Crystal & Symmetry & Case & Theory & Remark & Surface energy γ [J/m2] \\
\hline
(100)-oriented monoclinic CoPt3Ni2 surface & No. 12 & 12.9 Å thick & MS1 & doubtful: it includes the strain energy of another functional's geometry & 1.35 \\
BaPtNiAl5 & Imm2 & (100) surface, 4.1 Å film & HSE & doubtful: it includes the strain energy of another functional's geometry & 1.19 \\
(100)-oriented tetragonal SrCaCr2O8 surface & No. 119 & 7.4 Å thick & HSEsol & doubtful: it includes the strain energy of another functional's geometry & 0.30 \\
(100)-oriented orthorhombic KGeNO surface & No. 29 & 14.4 Å thick & r²SCAN & - & 0.93 \\
(11-20)-oriented rhombohedral Hf2GaC surface & No. 166 & 8.1 Å thick & PET-MAD-S 1.6 (machine-learned potential) & - & 2.50 \\
CuCdAlS3 & Cm & (010) surface, 7.6 Å film & r²SCAN & - & 0.50 \\
(11-20)-oriented rhombohedral BaPd2Au surface & No. 166 & 11.6 Å thick & HISS & doubtful: it includes the strain energy of another functional's geometry & 0.81 \\
(001)-oriented monoclinic La4Pd2Ag5 surface & No. 10 & 8.9 Å thick & r2SCAN+SOC & doubtful: it includes the strain energy of another functional's geometry & 1.05 \\